Formula  System  Functional  Remark  NQCC C_Q for ²H [MHz]  Quadrupolar asymmetry
a-InGaO (In:Ga = 1:5)  H atom (neighbours Ga at 1.57 Å (which has 3 O); nearest O at 2.44 and 2.50 Å) at interstitial H (charge -1; as H on metal; nearest metals Ga at 1.6 Å, Ga at 2.3 Å, Ga at 2.4 Å, Ga at 2.9 Å and In at 3.2 Å)  r2SCAN  such values missed their lab check, which had only other elements; a learned potential made the glass; usually not the lowest form at this charge  0.081  0.09
amorphous InGaZnO4 of low density (5.53 g/cm³)  H atom (neighbours Ga at 1.54 Å (which has 3 O); nearest O at 2.62 and 2.73 Å) at interstitial H (charge -1; as H on metal; nearest metals Ga at 1.5 Å, Ga at 2.7 Å, Ga at 2.8 Å, Ga at 3.2 Å and Zn at 3.3 Å)  r2SCAN  such values missed their lab check, which had only other elements; a learned potential made the glass; usually not the lowest form at this charge; includes a lasting rearrangement of the glass  0.083  0.06
amorphous In-Ga-Zn-O (In:Ga:Zn = 2:1:3)  H atom (neighbours Ga at 1.67 Å (which has 3 O), Zn at 1.73 Å (3 O); nearest O at 2.69 and 2.84 Å) at an O vacancy holding one H (charge -1; as H on metal; the missing O was bonded to 1 Ga and 3 Zn; nearest metals Ga at 1.8 Å, Zn at 1.9 Å, Zn at 2.5 Å, Zn at 2.9 Å and Zn at 3.3 Å)  r2SCAN  such values missed their lab check, which had only other elements; a learned potential made the glass; it may ionize in a larger cell; metals trap two of the electrons, and in HSE06 such forms are almost never as stable as charge +1  0.060  0.48
amorphous In-Ga-Zn-O (In:Ga:Zn = 1:1:4)  H atom (of a hydroxyl; nearest O at 0.965 and 2.49 Å; its O has Zn at 1.93 Å (which has 4 O), In at 2.22 Å (7 O)) at interstitial H (charge -1; as a hydroxyl; nearest metals Zn at 2.5 Å, In at 2.6 Å, Zn at 2.9 Å, In at 2.9 Å and Zn at 3.4 Å)  HSE06 on r2SCAN geometries  such values missed their lab check, which had only other elements; a learned potential made the glass; metals trap two of the electrons, and in HSE06 such forms are almost never as stable as charge +1; includes a lasting rearrangement of the glass  0.308  0.07
amorphous In-Ga-Zn-O (In:Ga:Zn = 2:1:2)  H atom (neighbours Ga at 1.56 Å (which has 4 O), Ga at 1.86 Å (4 O); nearest O at 2.24 and 2.51 Å) at an O vacancy with one H 2.9 Å away (charge -1; as H on metal; the missing O was bonded to 2 Ga and 1 Zn; the metals nearest to the vacant site are In at 2.1 Å, In at 2.1 Å, Zn at 2.2 Å, Zn at 3.3 Å and Ga at 3.4 Å)  HSE06 on r2SCAN geometries  such values missed their lab check, which had only other elements; a learned potential made the glass; it may ionize in a larger cell; metals trap two of the electrons, and in HSE06 such forms are almost never as stable as charge +1; includes a lasting rearrangement of the glass  0.084  0.26
a-GaZnO (Ga:Zn = 5:1)  H atom (of a hydroxyl; nearest O at 1.007 and 1.56 Å; its O has Ga at 1.89 Å (which has 4 O), Zn at 2.02 Å (4 O), Zn at 2.20 Å (5 O)) at interstitial H (charge +1; as a hydroxyl; nearest metals Ga at 2.4 Å, Zn at 2.5 Å, Zn at 2.5 Å, Ga at 2.6 Å and Ga at 2.8 Å)  HSE06 on r2SCAN geometries  such values missed their lab check, which had only other elements; a learned potential made the glass  0.173  0.04
a-GaZnO (Ga:Zn = 1:5)  H atom (of a hydroxyl; nearest O at 0.967 and 2.77 Å; its O has Zn at 1.95 Å (which has 4 O), Zn at 2.03 Å (4 O)) at interstitial H (charge -1; as a hydroxyl; nearest metals Zn at 2.5 Å, Zn at 2.5 Å, Zn at 3.3 Å, Zn at 3.4 Å and Zn at 3.6 Å)  HSE06 on r2SCAN geometries  such values missed their lab check, which had only other elements; a learned potential made the glass; it may ionize in a larger cell; metals trap two of the electrons, and in HSE06 such forms are almost never as stable as charge +1  0.303  0.07
amorphous In-Ga-Zn oxide (In:Ga:Zn = 3:2:1)  H atom (of a hydroxyl; nearest O at 0.965 and 2.20 Å; its O has Zn at 2.01 Å (which has 5 O), Zn at 2.09 Å (6 O), Zn at 2.40 Å (6 O)) at interstitial H (charge -1; as a hydroxyl; nearest metals Zn at 2.4 Å, Zn at 2.6 Å, Ga at 2.7 Å, In at 2.7 Å and In at 3.0 Å)  HSE06 on r2SCAN geometries  such values missed their lab check, which had only other elements; a learned potential made the glass; metals trap two of the electrons, and in HSE06 such forms are almost never as stable as charge +1; includes a lasting rearrangement of the glass  0.299  0.04
a-InZnO (In:Zn = 1:3)  H atom (of a hydroxyl; nearest O at 0.969 and 2.34 Å; its O has Zn at 2.12 Å (which has 4 O), In at 2.21 Å (6 O), In at 2.27 Å (4 O)) at an O vacancy holding two H (charge +2; as one H on metal and a hydroxyl; the missing O was bonded to 1 In and 3 Zn; nearest metals In at 1.9 Å, Zn at 2.2 Å, Zn at 2.2 Å, Zn at 2.3 Å and In at 3.3 Å)  LAK on r2SCAN geometries  such values missed their lab check, which had only other elements; a learned potential made the glass  0.291  0.03
amorphous In-Ga oxide (In:Ga = 2:1)  H atom (of a hydroxyl; nearest O at 0.969 and 2.30 Å; its O has In at 2.03 Å (which has 4 O), In at 2.17 Å (6 O)) at interstitial H (charge +1; as a hydroxyl; nearest metals In at 2.4 Å, In at 2.4 Å, In at 3.0 Å, Ga at 3.1 Å and Ga at 3.1 Å)  r2SCAN  such values missed their lab check, which had only other elements; a learned potential made the glass  0.285  0.10
amorphous In-Ga-Zn-O (In:Ga:Zn = 2:1:1)  H atom (of a hydroxyl; nearest O at 0.983 and 1.87 Å; its O has Ga at 1.87 Å (which has 4 O), In at 2.17 Å (6 O)) at interstitial H (charge +1; as a hydroxyl; nearest metals Ga at 2.3 Å, In at 2.6 Å, In at 2.8 Å, Ga at 3.1 Å and In at 3.2 Å)  LAK on r2SCAN geometries  such values missed their lab check, which had only other elements; a learned potential made the glass; includes a lasting rearrangement of the glass  0.241  0.09
a-GaZnO (Ga:Zn = 1:2)  H atom (neighbours Ga at 1.58 Å (which has 3 O); nearest O at 2.58 and 2.62 Å) at an O vacancy holding one H (charge -1; as H on metal; the missing O was bonded to 1 Ga and 3 Zn; nearest metals Zn at 1.7 Å, Ga at 1.9 Å, Zn at 1.9 Å, Zn at 2.0 Å and Zn at 3.5 Å)  r2SCAN  such values missed their lab check, which had only other elements; a learned potential made the glass; it may ionize in a larger cell; metals trap two of the electrons, and in HSE06 such forms are almost never as stable as charge +1  0.066  0.05
a-InZnO (In:Zn = 1:5)  H atom (of a hydroxyl; nearest O at 0.994 and 1.66 Å; its O has Zn at 1.99 Å (which has 5 O), Zn at 2.03 Å (4 O), In at 2.57 Å (4 O)) at interstitial H (charge -1; as a hydroxyl; nearest metals Zn at 2.4 Å, Zn at 2.4 Å, Zn at 2.7 Å, Zn at 2.7 Å and Zn at 3.0 Å)  HSE06 on r2SCAN geometries  such values missed their lab check, which had only other elements; a learned potential made the glass; it may ionize in a larger cell; metals trap two of the electrons, and in HSE06 such forms are almost never as stable as charge +1; includes a lasting rearrangement of the glass  0.208  0.08
amorphous In-Ga-Zn oxide (In:Ga:Zn = 1:1:2)  H atom (neighbours Ga at 1.66 Å (which has 4 O), In at 2.15 Å (4 O); nearest O at 2.37 and 2.50 Å) at an O vacancy with one H 2.2 Å away (charge -1; as H on metal; the missing O was bonded to 2 Ga and 1 Zn; the metals nearest to the vacant site are Ga at 1.6 Å, Zn at 1.7 Å, Ga at 2.7 Å, Zn at 3.1 Å and Zn at 3.2 Å)  HSE06 on r2SCAN geometries  such values missed their lab check, which had only other elements; a learned potential made the glass; metals trap two of the electrons, and in HSE06 such forms are almost never as stable as charge +1; includes a lasting rearrangement of the glass  0.049  0.44
amorphous In-Ga-Zn-O (In:Ga:Zn = 2:3:1)  H atom (neighbours Ga at 1.64 Å (which has 3 O), In at 1.90 Å (4 O); nearest O at 2.61 and 2.64 Å) at interstitial H (charge -1; as H on metal; nearest metals Ga at 1.6 Å, In at 1.9 Å, Ga at 2.9 Å, In at 3.3 Å and Ga at 3.4 Å)  HSE06 on r2SCAN geometries  such values missed their lab check, which had only other elements; a learned potential made the glass; usually not the lowest form at this charge; includes a lasting rearrangement of the glass  0.084  0.19